First-principles data

AuSnPSe3 (P-1) by r2SCAN+rVV10 => elastic constant C44 8.5 GPa, elastic constant C55 10.9 GPa, elastic constant C66 7.6 GPa, elastic constant C14 -2.3 GPa, elastic constant C15 -0.8 GPa, elastic constant C16 -2.9 GPa
V2O5 (Fdd2) by r²SCAN => number of 3d electrons per vanadium atom in filled states 2.9, occupied V 3d band center relative to the valence band maximum -2.62 eV, number of 2p electrons per oxygen atom in filled states 4.7, occupied O 2p band center relative to the valence band maximum -1.69 eV
SrB₂Se₆ (#64) by r2SCAN+rVV10 => effective mass of electrons 0.91 m_0
Ba₂PdGa₃ (#25) by r²SCAN => average QTAIM atomic volume of Ba 29.0 Å3, average QTAIM atomic volume of Pd 29.4 Å3, average QTAIM atomic volume of Ga 26.9 Å3
BaMn₂PN (#63) by r2SCAN shifted to the HSE06 gap => refractive index extrapolated to infinite wavelength 3.18, ε_inf 10.1, refractive index n (λ = 589 nm) 3.58, long-wavelength Δn 0.457, birefringence value (Δn) at λ = 589 nm 0.501, lowest photon energy with direct absorption coefficient α_dir ≥ 1 μm⁻¹ 1.19 eV
Rb₂CeCuF₈ (#2) by r²SCAN => Cu local moment 0.74 μ_B
InTaOI₄ (#5) by r2SCAN+rVV10 => E_form -1.05 eV/atom
IrAg₂Ga₈ (#12) by r²SCAN => N(EF) 0.24 per eV per atom
MgCu₂In₂ (#164) by r²SCAN => 3d-projected local density of states at the Fermi level per eV per copper atom 0.042, 5s-projected local density of states at the Fermi level per eV per indium atom 0.024, 5p-projected local density of states at the Fermi level per eV per indium atom 0.27
NaMgSbTe₃ (#11) by r2SCAN+rVV10 => size of the Mg NMR quadrupolar coupling CQ 1.97 MHz, highest nuclear quadrupole resonance frequency of magnesium 0.542 MHz, Vzz(Sb) -8.44 ×10²¹ V/m², Sb-site field-gradient asymmetry parameter 0.08, size of the Sb NMR quadrupolar coupling CQ 111 MHz, highest nuclear quadrupole resonance frequency of antimony 33.2 MHz
La2ZnIn (P4/mmm) by r²SCAN => theoretical bandgap 0.00 eV
Ti₂PS₁₀ (#18) by r2SCAN+rVV10 => volume 23.9 Å³/atom
Sc₄BSeS₂ (#119) by r²SCAN => average QTAIM atomic volume of Sc 10.8 Å3, average QTAIM atomic volume of B 23.1 Å3, average QTAIM atomic volume of Se 26.5 Å3, average QTAIM atomic volume of S 25.0 Å3
FeCo₆Ni (#38) by r²SCAN => net spin moment 1.76 μB/atom
RbBi₄S₆ (#63) by r2SCAN+rVV10 => number of 4p electrons per rubidium atom in filled states 6.0, barycentre of the filled part of the Rb 4p band referenced to the Fermi energy -11.47 eV, number of 6s electrons per bismuth atom in filled states 1.9, barycentre of the filled part of the Bi 6s band referenced to the Fermi energy -11.41 eV, number of 6p electrons per bismuth atom in filled states 2.3, number of 3p electrons per sulfur atom in filled states 4.7
SbN₂Se₂ (#12) by r2SCAN+rVV10 => average QTAIM atomic volume of Sb 19.4 Å3, average QTAIM atomic volume of N 19.3 Å3, average QTAIM atomic volume of Se 33.3 Å3